DFT results

Task: estimate the HSE06 ΔSCF on r2SCAN geometries result for a Zn atom (neighbours O at 1.88, 1.93 and 1.99 Å; H at 1.65 Å; nearest metal Ga at 2.88 Å; 1.65 Å from the defect) at an O vacancy holding one H (charge +1; as H on metal; the missing O was bonded to 1 Ga and 2 Zn; nearest metals Zn at 2.0 Å, Ga at 2.1 Å, Zn at 2.3 Å, Ga at 2.9 Å and Ga at 3.2 Å) in amorphous GaZnO_x (Ga/Zn = 1/1) (remark: not checked against measurements; a learned potential made the glass; without the cell's charged background, about 0.2 eV higher per unit of positive charge).
Answer: Zn 2p chemical shift in binding energy, referenced to the average of all Zn sites in the defect-free film 0.19 eV